anosovite-type tantalum(V) nitride, silver interstitial (Ag_{i}) | r²SCAN | distance from the Ag atom to its nearest neighbour, N (charge +3) 2.11 Å | distance from the Ag atom to its nearest neighbour, N (charge +1) 2.44 Å